Formula; Case; Functional; Remark; Surface energy [J/m2]
cubic palladium diselenide (010); 9.4 Å thick film; PBEsol; doubtful: it includes the strain energy of another functional's geometry; 0.47